Computed values

RPBE at r2SCAN's lattice predicts that a silicon substitutional on hafnium adjacent to interstitial nitrogen (Si_Hf–N_i) in m-hafnium oxide (charge -1, at a 4-fold site of O, C1 symmetry) has a mean distance from Si to 3 O neighbours (for the defect's Si) of 1.679 Å and a bond length N-O (at the defect) of 1.452 Å.